## a-Ga-Zn-O (cation ratio Ga:Zn = 1:2), O atom (bonded to 2 Ga and 2 Zn; 2.93 Å from the defect) at interstitial H (charge -1; as a hydroxyl; nearest metals Ga at 2.5 Å, Zn at 2.6 Å, Ga at 2.7 Å, Zn at 2.7 Å and Zn at 2.7 Å)
r²SCAN results
remark: such values missed their lab check; a learned potential made the glass; metals trap two of the electrons, and in HSE06 such forms are almost never as stable as charge +1
C_Q (e²qQ/h) of ¹⁷O: 4.50 MHz
asymmetry parameter η of the electric field gradient tensor: 0.63

## Ta₂N (tantalum heminitride) in P-31m, Rh diffusion by exchange with a vacancy, on Ta's site, paired with a vacancy of Ta
r²SCAN results
remark: not checked against measurements
solute–vacancy binding enthalpy at 0 K (positive when the pair is bound): 0.41 eV

## hexagonal lanthanum(III) oxide in P-3m1, C incorporated on the La sublattice, net spin 1 μB at charge 0 and 0 μB at charge -1, in a metastable form at charge 0
r²SCAN results
remark: it has rearranged away from the named sites; one charge is never the lowest (negative U); such energies were too low in their lab check
vertical transition energy for radiative electron capture, initial charge state 0: 0.46 eV
vertical defect-to-conduction-band transition energy, initial charge -1: 3.90 eV

## surface-bound CH₂CHNH₂ on aluminum-terminated NiAl(100)
detailed balance with unit sticking on optB88-vdW//rev-vdW-DF2 results
remark: the same calculation in rev-vdW-DF2 missed its lab check on binding energies
common logarithm of the desorption rate coefficient k_des in s⁻¹ at 200 °C: -9.0
common logarithm of the desorption rate coefficient k_des in s⁻¹ at 300 °C: -4.2
common logarithm of the desorption rate coefficient k_des in s⁻¹ at 400 °C: -0.9

## hydroxylated (001) surface of anatase TiO₂ with 4.7 terminal OH per nm², etch step *Ti + *OH + HI(g) → *Ti-I + H2O(g) (HI turning OH into H2O), 1.28 nm² cell
r2SCAN+rVV10 results
zero-point vibrational energy correction to the adsorption energy before reaction: 0.04 eV
difference in zero-point vibrational energy between the separated products and the separated reactants: 0.07 eV

## gaseous Hf(OMe)3(SMe2), name: (dimethyl sulfide)trimethoxohafnium
ωB97M-V//ωB97X-D3(BJ) results
remark: not checked against measurements
adiabatic ionization energy: 4.13 eV

## the reaction CH3CH* → CH2CH* + H* on Rh(100)
rev-vdW-DF2 results
remark: not checked against measurements
surface reaction energy ΔE, each adsorbate in its own cell: -0.31 eV

## gaseous Ir(thd), name: (2,2,6,6-tetramethyl-3,5-heptanedionato)iridium
G0W0@ωB97X-D3(BJ)//ωB97X-D3(BJ) results
remark: not checked against measurements
binding energy of occupied level 19 counted down from the HOMO, degenerate levels counted once: 16.8 eV
binding energy of occupied level 20 counted down from the HOMO, degenerate levels counted once: 17.7 eV
binding energy of occupied level 21 counted down from the HOMO, degenerate levels counted once: 17.7 eV
binding energy of occupied level 22 counted down from the HOMO, degenerate levels counted once: 19.6 eV
binding energy of occupied level 23 counted down from the HOMO, degenerate levels counted once: 21.0 eV
binding energy of occupied level 24 counted down from the HOMO, degenerate levels counted once: 22.4 eV

## antipolar orthorhombic (Pbca) ZrO2 with Ga on 6.25% of the cation sites and compensating vacancies on 1.56% of the O sites, clamped to the polar phase's (001) plane at +3% biaxial strain, in its own lowest orientation, one quasi-random Zr30Ga2O63 cell
HSE06 on r2SCAN+rVV10 geometries results
remark: not checked against measurements
calculated band gap (counting any defect levels): 5.12 eV

## HfZrO4 in Pc, W on Hf's site, polar orthorhombic phase, Hf and Zr in alternate (001) planes, charge +1, spin 1/2, about C1 symmetry, nucleus: W with 7 O at 1.93 to 2.21 Å, part of the defect and with the most spin
DD-PBE0 on HSE06 geometries results
remark: transition-metal guests' couplings missed their lab check; much of the isotropic part may be the PAW potential's error; the PAW potential made test molecules' isotropic parts too large; the orbital term is left out, and may be large; the isotropic part lacks core polarization
¹⁸³W isotropic hyperfine coupling constant: -192 MHz

## InGaZnO₄:Ti (R3m) at a doping concentration of 4.9×10²⁰ cm⁻³ (4% of In replaced), crystal with Ga and Zn in separate layers, periodic array of neutral dopants, at the undoped r2SCAN lattice, no spin-orbit coupling
TASK on r2SCAN geometries results
remark: not checked against measurements; dopant states pin the Fermi level, so the carrier count is an estimate
Fermi energy measured from the bottom of the conduction band for rigid filling of the undoped host bands with as many electrons: 0.646 eV
Fermi-level density of states N(EF) for the same number of electrons in rigid host bands: 1.1e+21 per eV per cm³

## Ti_3 on hydroxylated α-Al₂O₃(0001) (15.3 bridging OH nm⁻²), lowest form found, including any reaction with the surface
r2SCAN+rVV10 results
remark: it reacts with the surface, and a lower structure may well be missing
Bader net charge on the supported cluster (positive = electron-deficient): 4.94 e
cluster net spin magnetic moment from Hirshfeld analysis: 0.2 μB
cluster adhesion energy referenced to the unrelaxed gas-phase cluster in its supported shape (positive means bound): 13.22 eV